Computed values

HSE predicts that an interstitial Cr atom complexed with a substitutional Ge impurity in Si (charge +1, spin 5/2, about C2v symmetry, nucleus: Si with 4 Si at 2.35 to 2.42 Å and 1 Cr at 2.74 Å, 2.74 Å from the atom with the most spin) (remark: the isotropic part lacks core polarization) has a principal ²⁹Si hyperfine value (smallest in size) of -1.23 MHz, a principal ²⁹Si hyperfine value (middle in size) of 2.89 MHz and a principal ²⁹Si hyperfine value (largest in size) of 3.36 MHz.

HSE predicts that interstitial Ni in 4H-SiC (space group P63mc) (4H polytype, charge +1, spin 1/2, about Cs symmetry, nucleus: Si with 4 C at 1.85 to 2.06 Å and 1 Ni at 2.22 Å, 2.22 Å from the atom with the most spin, mean of 2 alike) (remark: the isotropic part lacks core polarization) has a principal ²⁹Si hyperfine value (smallest in size) of 12.2 MHz, a principal ²⁹Si hyperfine value (middle in size) of 15.8 MHz and a principal ²⁹Si hyperfine value (largest in size) of 17.5 MHz.

HSE predicts that a P dopant on a N site in β-Si3N4 (charge -1, spin 1/2, on the N site with 3 Si at a mean 1.74 Å, about C1 symmetry, nucleus: Si with 4 N at 1.72 to 1.80 Å and 1 Si at 2.45 Å, 2.45 Å from the atom with the most spin) (remark: this charge is never the stable one; the isotropic part lacks core polarization) has a principal ²⁹Si hyperfine value (smallest in size) of -18.1 MHz, a principal ²⁹Si hyperfine value (middle in size) of -18.3 MHz and a principal ²⁹Si hyperfine value (largest in size) of -70.3 MHz.